{"formula": "Ni vacancy on Ni-terminated δ-Ni2Si(100)", "case": "ideal cut, lowest-energy termination", "xc": "PBEsol + transition-state theory with r²SCAN vibrations", "remark": "the same calculation in r2SCAN missed its lab check on pure metals' adatoms; a lower path may exist", "lg D_defect (D in cm²/s, 300 °C, ⊥ [010])": -17.8}
{"formula": "clean α-Al₂O₃(0001) surface", "case": "C atom (bonded to 3 H and C; one of 6 alike) of intact adsorbed SiH2(NHtBu)2, coverage 0.73 per nm²", "xc": "HSE06 ΔSCF on r²SCAN+rVV10 geometries", "remark": "not checked against measurements; partly dissociated, with a bond stretched by over 18%; a bond of the surface opens", "core-level C 1s binding-energy shift (relative to C bonded to 3 H and C in gaseous SiH2(NHtBu)2) [eV]": -0.44}
{"formula": "bare RuAl(110)", "case": "surface Ru atom (bonded to 6 Al and 4 Ru, and to C and O of the adsorbate; 0.1 Å above the adsorbate-free surface's top heavy atom; one of 3 alike) beside intact adsorbed dicobalt hexacarbonyl tert-butylacetylene, coverage 1.00 per nm²", "xc": "PBEsol ΔSCF on r²SCAN+rVV10 geometries", "remark": "its lab check passed, but had no case like this; at best metastable, as a reacted form is lower", "Ru 3d5/2 binding energy shift relative to the substrate peak [eV]": 0.29}
{"formula": "amorphous In-Ga-Zn oxide (In:Ga:Zn = 2:1:1)", "case": "In atom (bonded to 6 O; 2.60 Å from the defect) at interstitial H (charge +1; as a hydroxyl; nearest metals Zn at 2.3 Å, Zn at 2.3 Å, In at 2.6 Å, Ga at 2.8 Å and In at 3.0 Å)", "xc": "r2SCAN", "remark": "not checked against measurements; a learned potential made the glass; without the cell's charged background, about 0.2 eV higher per unit of positive charge; with the core hole its sign may differ", "In 1s binding energy shift in the initial-state approximation, relative to the In mean in the pristine film [eV]": 0.28, "initial-state contribution to the In 1s binding energy shift, referenced to the same atom with no defect present [eV]": 0.03}
{"formula": "MoO(OH)Br₂* dissociation to MoO₂Br₂* and H* on the Mo/N termination of β-Mo₂N(001)", "xc": "RPBE//rev-vdW-DF2", "remark": "this method puts whole depositions too far uphill", "reaction energy relative to isolated adsorbed species, without coadsorbate interactions [eV]": -0.75}
{"formula": "RuH(PF₂)₂(PF₃)* → Ru(PF₂)₂(PF₃)* + H* on Ru(0001)", "xc": "rev-vdW-DF2", "breaking Ru-H bond distance at the TS [Å]": 3.16, "imaginary frequency of the transition state (magnitude, rigid slab) [1/cm]": 399, "net charge on the adsorbate at the saddle point (Bader partitioning) [e]": -0.49, "ZPE(TS) − ZPE(reactant state) [eV]": -0.01}
{"formula": "CCHCCHCO* fragmentation step giving CHCCHC* + CO* on an Rh(111) slab", "xc": "optB88-vdW//rev-vdW-DF2", "remark": "the same calculation in rev-vdW-DF2 missed its lab check", "activation energy (Ea) relative to the adsorbed reactant state [eV]": 0.77}
{"formula": "Mo self-adatom at a close-packed step on Mo(110), Ti impurities filling alternate edge positions", "xc": "PBEsol", "remark": "the same calculation in r2SCAN+rVV10 missed its lab check on metal adatoms; the added element's arrangement is assumed; one such structure, met by chance", "adsorption energy from the isolated gas-phase atom, surface-incorporated or rearranged configuration [eV]": -6.781}
{"formula": "wurtzite AlN co-doped with Zn (12.5% of cation sites) and Mo (4.17% of cation sites)", "case": "stress-free, one quasi-random Al40Zn6Mo2N48 cell", "xc": "r2SCAN", "remark": "not checked against measurements", "a-axis length [Å]": 3.145, "c-axis lattice parameter [Å]": 5.020}
{"formula": "indium zinc oxide (amorphous, 1 In per 5 Zn)", "case": "Zn atom (bonded to 4 O at 1.93 to 2.10 Å), defect-free, quenched sample 1", "xc": "HSE06 on r²SCAN geometries", "remark": "such values missed their lab check; a learned potential made the glass; the sign means little, as η is near 1", "⁶⁷Zn NMR quadrupolar coupling parameter C_Q [MHz]": -21.2}
{"formula": "gas-phase dissociation SnH(OMe) → Sn(OMe) + H", "xc": "PBE0-D3(BJ)//ωB97X-D3(BJ)", "remark": "not checked against measurements", "bond dissociation energy at 0 K [eV]": 2.57}
{"formula": "F–Cr pair (neutral atoms, isolated)", "case": "lowest electronic state found, relative to the separate atoms", "xc": "scalar-relativistic LDA", "remark": "not checked against measurements", "interaction potential at an internuclear distance of 0.125 Å [eV]": 10594.9, "interaction potential at an internuclear distance of 0.15 Å [eV]": 7698.2, "interaction potential at an internuclear distance of 0.2 Å [eV]": 4397.0, "interaction potential at an internuclear distance of 0.25 Å [eV]": 2723.6, "interaction potential at an internuclear distance of 0.3 Å [eV]": 1808.8, "interaction potential at an internuclear distance of 0.35 Å [eV]": 1268.0}
{"formula": "hydrogenated amorphous silicon carbonitride (a-SiCN:H, 39 at.% H, Si₃₆N₂₂C₂₈H₅₄ cell)", "case": "reaction Si-H + HF → Si-F + H2 of one molecule with one Si-H bond, at one 1.5 Å bond picked for a low transition state, with the attacked Si bonded to 1 H, 2 N and 1 C, and the leaving H to 1 Si", "xc": "PBE0-D3(BJ) on r²SCAN+rVV10 geometries", "remark": "barely checked against measurements; the glass is a bond-switching model; probably about 0.2 eV too low, to judge by coupled cluster on molecules; the highest of 2 saddles", "ΔE‡ (relative to the separated gas molecule and glass) [eV]": 0.84, "E_act with respect to the molecule's most favorable state next to the bond [eV]": 1.15}
{"formula": "amorphous In-Ga-Zn-O (In:Ga:Zn = 4:2:3)", "case": "O atom (neighbours Ga at 1.81 Å (which has 4 O), Ga at 1.85 Å (4 O), Zn at 2.13 Å (4 O), In at 2.35 Å (6 O); 3.1 Å from the defect) at an O vacancy (charge +2; the missing O was bonded to 1 In, 1 Ga and 2 Zn; nearest metals Zn at 2.3 Å, Zn at 2.3 Å, Ga at 2.9 Å, Ga at 3.2 Å and In at 3.7 Å), 1 eV broadening, energy scale calibrated to ZnO's measured peak", "xc": "LAK with a full core hole on r²SCAN geometries", "remark": "not checked against measurements; a learned potential made the glass; includes a lasting rearrangement of the glass", "O K-edge absorption intensity at the top of peak 1 of 2 (as a cross section) [Mb]": 1.26, "O K-edge XANES peak height (absolute cross section, 2nd of 2 peaks) [Mb]": 0.54}
{"formula": "amorphous SiO₂ with 4.1 OH/nm²", "case": "reaction O-H* + Ru(EtCp)(dmpd) → O-Ru(EtCp)* + Hdmpd (Ru(EtCp)(dmpd) = (2,4-dimethylpentadienyl)(ethylcyclopentadienyl)ruthenium) at a full inhibitor layer of (dimethylamino)trimethylsilane (bound by SiMe3(NMe2) + H* → SiC3H9* + C2H7N; 2.8 per nm²), less one molecule per cell,, 1.45 nm² cell, gas at 10 Pa", "xc": "transition-state theory on r²SCAN+rVV10", "remark": "not checked against measurements; from a constrained structure, not a true saddle; one patch of a glass that a learned potential made; the slab has a lower form; the top may be a constrained point on the way into the layer; with estimated vibrations", "log₁₀ of the net reaction rate per surface site (s⁻¹) at 150 °C, side reactions ignored": -13.9, "log₁₀ of the net reaction rate per surface site (s⁻¹) at 250 °C, side reactions ignored": -11.6, "log₁₀ of the net reaction rate per surface site (s⁻¹) at 350 °C, side reactions ignored": -9.9}
{"formula": "NH₃* on Al/Ni-terminated NiAl(110)", "xc": "detailed balance with unit sticking on rev-vdW-DF2", "remark": "this method missed its lab check on binding energies", "log10 of the desorption rate constant in s⁻¹ at 200 °C": 6.7, "log10 of the desorption rate constant in s⁻¹ at 300 °C": 8.1, "log10 of the desorption rate constant in s⁻¹ at 400 °C": 9.1}